Simulation summary

| crystal | symmetry | case | method | average nearest-neighbor distance at the 3-coordinate dopant site [angstrom] | volume change per atom [%] |
|---|---|---|---|---|---|
| InGa5Al2Se8 | P3m1 | Cl substituting for Se (site 2 of 8), 12.5% Cl | PBE+D3(BJ) | 2.651 | -1.925 |
| ordered GaSe0.5S0.5 | P-6m2, no. 187 | point defect Br_{S}, Br doping level: 25% | rev-vdW-DF2 | 2.766 | 1.748 |